Simulation summary

formula, functional, remark, activation barrier from the separately adsorbed reactants [eV]
elementary step cyclo[CCCH(O)CHCH]* + O* -> cyclo[CCCCH(O)CH]* + OH* on the Ru(10-15) surface, optB88-vdW//rev-vdW-DF2, the same calculation in rev-vdW-DF2 missed its lab check, 1.85